DFT results

| Compound | System | Method | Remark | Total-energy difference (strained minus stress-free cell) [meV per formula unit] | Average in-plane normal stress (positive in tension) [GPa] |
|---|---|---|---|---|---|
| rutile-type TiO<sub>2</sub> | +0.5% biaxially strained (110) film, Imma structure | DFT-LDA | not checked against measurements; its symmetry isn't settled | 3.1 | 3.0 |